When InPdLaO<sub>4</sub> (I4mm, tetragonal) (P = 16 GPa) is calculated with DFT-PBE, the volume is 12.5 Å³ per atom.
We ran PET-OMat-S (machine-learned potential) on Mn<sub>2</sub>SeTe (P-6m2, hexagonal) (+1.2% (0001) biaxial strain) and found that its volume is 21.5 Å³ per atom.
When WSiC<sub>2</sub> (P3m1, trigonal) is calculated with DFT-PBEsol, the volume is 11.4 Å³ per atom.
We ran MACE-MPA-0+D3(BJ) (machine-learned potential) on Hf<sub>2</sub>LaKO<sub>6</sub> (I-42m, tetragonal) and found that its volume is 13.6 Å³ per atom.
When IrMgAs<sub>2</sub> (R3m, rhombohedral) is calculated with DFT-PBE, the volume is 24.0 Å³ per atom.
When Ga<sub>2</sub>Ni<sub>9</sub>Nb (P4/mmm, tetragonal) (-1% (001) biaxial strain) is calculated with DFT-PBEsol, the volume is 11.2 Å³ per atom.
We ran r2SCAN+D3(BJ) on WSeTe (P6<sub>3</sub>mc, hexagonal) (-1.5% (0001) biaxial strain) and found that its volume is 22.3 Å³ per atom.
When HfZrGe2O8 (C2/m) (+0.5% uniaxial strain along [010]) is calculated with DFT-PBE, the volume is 11.4 Å³ per atom.
We ran DFT-PBEsol on ZnCdSSe (P3m1, trigonal) and found that its volume is 23.5 Å³ per atom.
We ran PET-OMat-S (machine-learned potential) on Ru<sub>3</sub>MoZr<sub>2</sub>Si<sub>3</sub> (Amm2, orthorhombic) and found that its volume is 15.4 Å³ per atom.
We ran DFT-PBEsol on Al<sub>2</sub>Ga<sub>2</sub>PSb<sub>3</sub> (R3m, rhombohedral) and found that its volume is 26.8 Å³ per atom.
When CuAu-I-type Ga<sub>2</sub>AsSb is calculated with PET-OMat-S (machine-learned potential), the volume is 26.9 Å³ per atom.
We ran DFT-PBE on Ni<sub>4</sub>GeSi<sub>3</sub> (P2<sub>1</sub>, monoclinic) (P = 2 GPa) and found that its volume is 12.5 Å³ per atom.
When GaGe<sub>11</sub> (Cm, monoclinic) is calculated with PET-MAD-S 1.6 (machine-learned potential) (remark: doubtful: it relaxed to a cell whose proportions differ from the given one's by over 8%), the volume is 18.8 Å³ per atom.
We ran DFT-PBE on MoCo3GeSi3 (R3) (at 2 GPa) and found that its volume is 12.3 Å³ per atom.
We ran PET-OMat-S (machine-learned potential) on SnSi<sub>4</sub>Ge<sub>5</sub> (Imm2, orthorhombic) and found that its volume is 23.3 Å³ per atom.